1. a-InGaZnO4 (low density, 5.53 g/cc), O atom (neighbours Ga at 1.85 Å (which has 3 O), Zn at 2.04 Å (5 O), Zn at 2.06 Å (4 O), Zn at 2.09 Å (4 O); 2.77 Å from the defect) at an O vacancy (charge +1; the missing O was bonded to 2 In and 1 Ga; nearest metals Ga at 1.9 Å, In at 1.9 Å, In at 2.5 Å, Zn at 3.2 Å and In at 3.5 Å): HSE06 on r²SCAN geometries (remark: not checked against measurements; a learned potential made the glass; this form is never the stable one in HSE06) Fermi contact coupling A_iso of ¹⁷O -53.7 MHz, principal value of A(¹⁷O) with the smallest magnitude -40.5 MHz, principal value of A(¹⁷O) with the second-largest magnitude -40.8 MHz, largest-magnitude principal value of the ¹⁷O hyperfine tensor -79.8 MHz